Calculated properties

1. GeMo2Si3 in P4/mmm, No. 123: r2SCAN meta-GGA energy of formation -0.36 eV per atom
2. HfN4TaTi2 in I4/mmm, No. 139: N12 energy of formation -1.47 eV per atom
3. AgAl5Cu4 in P4/mmm, No. 123: r2SCAN+rVV10 energy of formation -0.12 eV per atom
4. La3AsS2 in Immm: DFT-LDA (remark: doubtful: it includes the strain energy of another functional's geometry) energy of formation -2.07 eV per atom
5. NaTl4Br3I2 in C2/m: r2SCAN meta-GGA energy of formation -1.12 eV per atom
6. BrCl2In in C2/m, No. 12: PET-OMAD-S+D3(BJ) (machine-learned potential) energy of formation -1.19 eV per atom
7. AgAsCl6K in C2, No. 5: DFT-LDA energy of formation -1.04 eV per atom
8. AlCu2Te4Tl in I-42m, No. 121: DFT (PBEsol) energy of formation -0.18 eV per atom